Computed values

Crystal, System, Functional, Remark, Log10 of an upper bound on the high-pressure rate constant in s⁻¹ (200 °C), Log10 of an upper bound on the high-pressure rate constant in s⁻¹ (300 °C), Log10 of an upper bound on the high-pressure rate constant in s⁻¹ (400 °C)
the gas-phase reaction In(Me-amd)3 → In(Me-amd)2 + Me-amd, "Me-amd: N,N'-dimethylacetamidinato", a collision-limit estimate on r2SCAN-D4//PBE0-D3(BJ), not checked against measurements, -12.3, -6.5, -2.4
gas-phase reaction Mn(OAc)2 → Mn(OAc) + OAc, -, a collision-limit estimate on PBE0-D3(BJ), not checked against measurements, -30.5, -21.9, -15.8